DFT (PBEsol) gives a nanosheet of Br6 Cr1 Fe1 (+0.8% biaxial strain in its plane) (remark: not the ground state) a max. atomic spin moment m_s of 3.760 μB, an energy difference ΔE with respect to the unstrained lattice of 0.528 meV per atom and an average in-plane stress σ_2D (+ tensile, − compressive) of 0.267 N/m.

PBE+U gives B2 O6 Rb2 V1 in R-3m, no. 166 a volume of 13.4 Å3/atom.

DFT (PBEsol) predicts that Sn5Ge3 in P-43m (-1.2% biaxial strain in the (001) plane) has a density of states N(E) averaged over approximately E_F ± 0.2 eV of 0.061 states/eV per atom, an energy difference ΔE with respect to the unstrained lattice of 2.233 meV per atom and an average in-plane stress (σ_xx + σ_yy)/2 (tensile > 0) of -0.952 GPa.

r2SCAN meta-GGA predicts that β-LiAl (-1% biaxial strain in the (111) plane) has a wavenumber of the lowest-lying optical phonon at the Brillouin zone centre (negative if imaginary) of 272.9 1/cm.

DFT (PBEsol) gives In1 O6 Pb2 Sb1 in P4/mmm, no. 123 a ρ of 9.003 g/cc, an average nearest-neighbor distance of 2.155 Å, a lattice parameter a of 4.089 Å, a c lattice constant of 8.241 Å and an In-site bond length averaged over the 6 nearest neighbours of 2.093 Å.

r2SCAN meta-GGA gives Cr1 N2 Ti1 in P-3m1, no. 164 a magnetization M of 0.66 Bohr magnetons per atom.

DFT-LDA gives Li2 O6 Os1 Ta1 in R3, no. 146 (+2.4% biaxial strain in the (0001) plane) a density of states N(E) averaged over approximately E_F ± 0.2 eV of 0.552 states/eV per atom, a spin polarization P close to the Fermi level of 30.58 % and a max. atomic spin moment m_s of 0.882 μB.

PBE+D3 gives Cd2SSe in P4/mmm (at 4 GPa) a volume of 20.6 Å3/atom.